Within rev-vdW-DF2, the band of the Si-F stretch of F bonded to Si (the lower in wavenumber of 2 such; one mode per cell) on α-quartz SiO2(0001) with 9.7 F per nm² (1.4 nm² cell) is found to have a mean length of the stretching bonds of 1.589 Å.

An O atom (bonded to 2 In, 1 Ga and 1 Zn; 3.22 Å from the defect) at interstitial H (charge -1; as H on metal; nearest metals Zn at 1.6 Å, Ga at 1.8 Å, Ga at 2.7 Å, In at 3.1 Å and Ga at 3.3 Å) in InGaZnO₄ in the amorphous phase was studied in LAK on r2SCAN geometries (remark: such values missed their lab check; a learned potential made the glass; usually not the lowest form at this charge; the sign means little, as η is near 1), where its quadrupole coupling C_Q of ¹⁷O equals -2.82 MHz.